Calculations on a surface Mo atom (bonded to O and 10 Mo, and to C of the adsorbate; 1.0 Å below the adsorbate-free surface's top heavy atom) beside intact adsorbed MgCp2 on Mo(110), with half a layer of O in threefold hollows (2×1) (coverage 0.89 per nm²) with r2SCAN ΔSCF on r2SCAN+rVV10 geometries (remark: its lab check passed, but had no case like this; partly dissociated, with a bond stretched by over 18%) yield a core-level Mo 3d5/2 binding energy (from the Fermi level, calibrated to one measured line) of 228.14 eV, a core-level Mo 3d5/2 binding-energy shift (relative to the substrate's own line) of 0.25 eV, an initial-state part of the Mo 3d5/2 shift (relative to the substrate's own line) of 0.39 eV and a final-state (screening) part of the Mo 3d5/2 shift (relative to the substrate's own line) of -0.14 eV.